When TaW2Mo3 in Pm (ε_[100] = +1.5%, uniaxial) is calculated with PBEsol, the mean density of states in a window of roughly ±0.2 eV centred on E_F is 0.446 states/eV per atom, the energy relative to the unstrained structure is 3.121 meV/atom and the uniaxial tensile stress (negative in compression) is 4.250 GPa.

When Y2Sc2AlN5 in Cm (uniaxial ε_[100] = -3.6%, ε_⊥ = 0) is calculated with PBEsol, the mean nearest-neighbour (NN) spacing is 2.109 Å, the minimum first-shell coordination distance d_min of Al is 1.998 Å and the longest Al bond length in the first coordination shell is 2.312 Å.